DFT results

rev-vdW-DF2 predicts that the reaction RuCp2* + O* → Ru(cyclo[CCHCHCHCH])(Cp)* + OH* on Ru(10-11) (remark: this method missed its lab check) has an activation barrier from the separately adsorbed reactants of 1.05 eV.
r2SCAN+rVV10 predicts that the perovskite phase of SrTiO₃ ((001) film clamped to the lattice of SrMoO3, space group Ima2, pseudocubic axes a ≤ b) (remark: not checked against measurements) has a lattice constant a of 3.961 Å, a lattice constant b of 3.961 Å, a lattice constant c of 3.852 Å, a volume per formula unit of 60.43 Å³ and a mean bond angle at the anions that join octahedra of 170.2 degrees.
RPBE gives the (211) twin boundary in θ-CuAl2 (remark: not checked against measurements) a work of separation of 1.75 J/m².
RPBE ΔSCF on r2SCAN+rVV10 geometries gives a surface Ru atom (bonded to H, 6 Al and 4 Ru; level with the adsorbate-free surface's top heavy atom; one of 2 alike) beside reacted HI (split into I (on Ru) and H (on Ru)) on pristine RuAl (110) facet (at a coverage of 1.00/nm²) (remark: its lab check passed, but had no case like this; other products may be lower) a core-level Ru 3d5/2 binding-energy shift (relative to the substrate's own line) of -0.06 eV.
B2GP-PLYP-D3(BJ)//ωB97X-D3(BJ) gives gaseous SiHF (name: fluorosilylene) a vertical ionization energy of 9.59 eV, an adiabatic ionization energy of 9.32 eV and an adiabatic electron affinity of 0.68 eV.
r2SCAN on HSE06 geometries predicts that Co on Hf's site in monoclinic HfO2 (P21/c) (charge -1, spin 2, about C1 symmetry, nucleus: O with 3 Hf at 2.12 to 2.21 Å and 1 Co at 2.26 Å, 2.26 Å from the atom with the most spin) has a quadrupole coupling eQVzz/h of ¹⁷O of -1.13 MHz and a net spin on the atom (in its Voronoi cell) of 0.065 electrons.
r²SCAN predicts that a Si dangling bond (backed by three Si, a centre of the Pb family) near the interface of SiO₂ on a Si(110) substrate (model #2) (2.2 angstroms inside the silicon from interface 2) (remark: one site in one model; the same calculation in HSE06 failed its lab check) has a transition level above valence band of Si (0/-1) of 0.58 eV.
rev-vdW-DF2//r2SCAN+rVV10 predicts that the reaction SiH2I2(g) → SiH2I* + I* (dissociative adsorption) at two bonded surface atoms (bare Ge and bare Ge) on Ge(110) surface with its remaining dangling bonds terminated by H (periodic surface cell, 1.36 nm²) (remark: r2SCAN+rVV10 missed its lab check on barriers) has an activation barrier (from the adsorbed state) of 0.22 eV, a transition-state energy (relative to the separated reactants) of -0.26 eV, a reverse barrier of 1.45 eV and an overall barrier (largest rise from any state to a later one) of 0.22 eV.